Computed values

crystal & symmetry & case & method & remark & result \\
\hline
BaSrIn & - & slab cut parallel to the (110) plane, ~14 Å thick, outermost Ba replaced by Ca & HSE06 hybrid DFT & - & density of states N(E) averaged over approximately E$_F$ ± 0.2 eV 1.123 states/eV per atom \\
CsH$_4$MnO$_2$F$_4$ & C2/c & - & DD-RSH-CAM & - & computed highest occupied to lowest unoccupied eigenvalue gap 9.003 eV; maximum spin magnetic moment on a single atom 3.855 μ_B \\
TiIr$_2$ & C2/m & Pt-on-Ir substitution (next to 7 Ir and 5 Ti), 1/24 substitution & r2SCAN meta-GGA & - & cell length a 8.599 Å; unit-cell edge length b 3.892 Å; c 5.419 Å; average nearest-neighbor distance at the 12-coordinate dopant site 2.755 Å; change in average atomic volume 0.173 % \\
CaMg$_6$Zn$_6$ & P6/mmm & Pb-on-Mg substitution (15-fold site), 1/18 substitution & DFT (PBEsol) & - & density of states N(E) averaged over approximately E$_F$ ± 0.4 eV 0.332 states/eV per atom \\
Ca$_2$PtNi$_3$ & R$\bar{3}$m & Ba-on-Ca substitution, 1/8 substitution & DFT (PBEsol) & - & energy of substitution 1.0 eV \\
Ti & C2/m & substitutional Sc impurity (site 1 of 2), 1/36 substitution & r²SCAN+SOC & - & density of states N(E) averaged over approximately E$_F$ ± 0.4 eV 1.272 states/eV per atom \\
Au$_3$TaSe$_4$ & P$\bar{4}$3m & Mg-on-Au substitution, 1/12 substitution & HSE06 hybrid DFT & - & computed largest gap near E$_F$ 1.034 eV; computed highest occupied to lowest unoccupied eigenvalue gap 0.000 eV \\
AuCu$_5$Sn$_3$Bi$_3$ & P3m1 & - & r²SCAN+SOC & - & density of states N(E) averaged over approximately E$_F$ ± 0.4 eV 0.373 states/eV per atom \\
CdZn$_4$Se$_2$Te$_3$ & R3m & - & PET-OMat-S (machine-learned potential) & - & G$_{VRH}$ 18.78 GPa; E$_{VRH}$ 49.24 GPa; C$_{11}$ 72.21 GPa; C$_{12}$ 28.78 GPa; C$_{13}$ 26.13 GPa; C$_{33}$ 85.38 GPa \\
CoCuSn$_2$ & P$\bar{3}$m1 & (10$\bar{1}$0) facet, thickness t = 13.8 Å & DFT-LDA & - & density of states N(E) averaged over approximately E$_F$ ± 0.2 eV 0.705 states/eV per atom \\
monoclinic NbTe2 & C2/m & Na substituting for Nb (site 2 of 2), 1 in 9 & DFT (PBEsol) & - & density of states N(E) averaged over approximately E$_F$ ± 0.4 eV 0.451 states/eV per atom \\
Cs$_4$AuBr$_3$ & Cmmm & neutral Br-on-Au antisite defect, 32-atom supercell, elemental reference states & r2SCAN meta-GGA & - & formation enthalpy -3.6 eV \\
In2GaPSb2 & P3m1 & (11-20) surface, 6.5 Å film & WC & - & E$_{vac}$ − E$_{VBM}$ 4.7 eV \\
TlNi$_3$O$_6$ & C2/m & (010) facet, thickness t = 12.7 Å & PBEsol+DMFT & - & largest long-lived d-shell local moment in the paramagnetic state 1.105 μ_B; maximum instantaneous local moment of a d shell 1.453 μ_B; quasiparticle mass enhancement 1.982 \\
Au2K3P2Rb & Pm & neutral Au self-interstitial (Au_i), 32-atom cell, from the pure elements & PET-OMat-S (machine-learned potential) & - & formation enthalpy 0.7 eV \\
RbBaBr3 & Pmmn & (100) surface, 4.9 Å film & r²SCAN+rVV10 & - & computed bandgap 4.6 eV \\
LaNi$_4$B & P$\bar{3}$1m & P-on-B substitution, 1/6 substitution & HSE06 hybrid DFT & - & density of states N(E) averaged over approximately E$_F$ ± 0.4 eV 0.366 states/eV per atom \\
CdInPSe & - & slab cut parallel to the (11$\bar{2}$0) plane, thickness ≈ 8 Å, indices referred to the ordered cell & TASK & - & computed bandgap 2.5 eV \\
Ca$_2$Mn$_2$P$_2$N & C2/m & - & MACE-MPA-0 (machine-learned potential) & without LO-TO splitting & highest optical phonon frequency at Γ 576 cm-1 \\
TaRu$_2$Ge & I4/mmm & (100) facet, thickness t = 6.2 Å & r²SCAN+SOC & - & computed bandgap 0.0 eV \\
La2PtZn3Ga4 & P-4m2 & neutral Pt vacancy, 40-atom cell & r2SCAN meta-GGA & - & mean radial shift ⟨Δr⟩ of the defect's first neighbours (negative if inward) 0.013 Å; maximum host-atom displacement Δr$_{max}$ 0.050 Å \\
BaMg5Ga2 & Immm & neutral Ba vacancy, 32-atom cell, from the pure elements & DFT-LDA & doubtful: it includes the strain energy of another functional's geometry & formation enthalpy 3.1 eV \\
Zr$_3$C & - & slab cut parallel to the (11$\bar{2}$0) plane, ~8 Å thick, outermost Zr replaced by Hf & HSE06 hybrid DFT & - & density of states N(E) averaged over approximately E$_F$ ± 0.2 eV 0.786 states/eV per atom \\
D019 Ti3In & P63/mmc & - & r²SCAN+SOC & - & density of states N(E) averaged over approximately E$_F$ ± 0.4 eV 1.122 states/eV per atom \\